First-principles data

1. partially Cl-substituted H–Si(111), one H per top Si atom before 5.2 H→Cl exchanges per nm², one impact of a neutral 25 eV Ar atom, along the normal, straight-in line passing 1.16 Å from Cl (z = +2.0 Å) and 1.16 Å from Si (z = −0.1 Å), z from the top, slab at 0 K: r²SCAN molecular dynamics (remark: one trajectory, not a mean) energy of the most energetic H recoil in the target 0.24 eV